compound, symmetry, method, remark, Ni5Sn–Ni5Si mixing energy (Cmmm endmembers as reference) [meV atom⁻¹]
monoclinic Ni10SnSi, C2/m, AM05, doubtful: it includes the strain energy of another functional's geometry, 23.32